r2SCAN gives CaLaRu₂Si₄ (Pm) a unscreened plasma energy of free electrons of 3.11 eV, a least unscreened plasma energy over polarisations of 2.05 eV, a lowest plasmon of 16.12 eV, a sunlight absorbed by an opaque piece of 51 %, a daylight through a 10 nm film of 32 % and a width of hyperbolic range of 0.00 eV.
r2SCAN gives Fe2NiCu (Pmmm) a unscreened plasma energy of free electrons of 6.73 eV, a least unscreened plasma energy over polarisations of 6.38 eV, a lowest plasmon of 11.93 eV, a plasmonic quality −ε1/ε2 at 633 nm of 0.26, a sunlight absorbed by an opaque piece of 34 % and a daylight through a 10 nm film of 22 %.
r2SCAN predicts that Pd₂Pt₈Al (Immm) has a unscreened plasma energy of free electrons of 4.18 eV, a least unscreened plasma energy over polarisations of 3.53 eV, a lowest plasmon of 22.68 eV, a plasmonic quality −ε1/ε2 at 633 nm of 0.75, a sunlight absorbed by an opaque piece of 26 % and a daylight through a 10 nm film of 18 %.
r2SCAN predicts that NdRh2B2C (I4/mmm) has a unscreened plasma energy of free electrons of 4.66 eV, a least unscreened plasma energy over polarisations of 4.32 eV, a lowest plasmon of 14.44 eV, a sunlight absorbed by an opaque piece of 46 %, a daylight through a 10 nm film of 25 % and a width of hyperbolic range of 0.00 eV.
r2SCAN gives Sc₄As₃Te (Cmmm) a unscreened plasma energy of free electrons of 3.59 eV, a least unscreened plasma energy over polarisations of 3.43 eV, a lowest plasmon of 17.22 eV, a sunlight absorbed by an opaque piece of 61 %, a daylight through a 10 nm film of 38 % and a width of hyperbolic range of 0.00 eV.
r2SCAN predicts that LaCuGa₂ (Cmmm) has a unscreened plasma energy of free electrons of 4.61 eV, a least unscreened plasma energy over polarisations of 3.73 eV, a lowest plasmon of 13.14 eV, a plasmonic quality −ε1/ε2 at 633 nm of 0.03, a sunlight absorbed by an opaque piece of 43 % and a daylight through a 10 nm film of 29 %.
r2SCAN predicts that La2Pd5Al3 (Ibam) has a unscreened plasma energy of free electrons of 3.15 eV, a least unscreened plasma energy over polarisations of 2.80 eV, a lowest plasmon of 12.28 eV, a plasmonic quality −ε1/ε2 at 633 nm of 0.43, a sunlight absorbed by an opaque piece of 38 % and a daylight through a 10 nm film of 31 %.
r2SCAN gives Ta₅NbSn₂ (P4̄m2) a unscreened plasma energy of free electrons of 3.69 eV, a sunlight absorbed by an opaque piece of 43 %, a daylight through a 10 nm film of 18 % and a mean interband ε2 from 800 to 2500 nm of 34.
r2SCAN gives ZrTiPd2Cu2In2 (P-4m2) a unscreened plasma energy of free electrons of 3.47 eV, a least unscreened plasma energy over polarisations of 3.40 eV, a lowest plasmon of 13.22 eV, a sunlight absorbed by an opaque piece of 49 %, a daylight through a 10 nm film of 33 % and a width of hyperbolic range of 0.00 eV.
r²SCAN+rVV10 gives La₃As₂Se (P3̄m1) a unscreened plasma energy of free electrons of 3.56 eV, a least unscreened plasma energy over polarisations of 3.28 eV, a lowest plasmon of 1.20 eV, a width of clear window above plasmon of 0.54 eV, a sunlight absorbed by an opaque piece of 64 % and a daylight through a 10 nm film of 52 %.
r2SCAN gives CaLaCu₂ (P2₁/m) a unscreened plasma energy of free electrons of 3.04 eV, a least unscreened plasma energy over polarisations of 2.11 eV, a lowest plasmon of 11.12 eV, a plasmonic quality −ε1/ε2 at 633 nm of 0.64, a sunlight absorbed by an opaque piece of 38 % and a daylight through a 10 nm film of 38 %.
r2SCAN gives Sr₂Ca₆PtAg (Fm3̄m) a unscreened plasma energy of free electrons of 3.32 eV, a lowest plasmon of 4.30 eV, a width of clear window above plasmon of 0.00 eV, a plasmonic quality −ε1/ε2 at 633 nm of 0.96, a sunlight absorbed by an opaque piece of 36 % and a daylight through a 10 nm film of 53 %.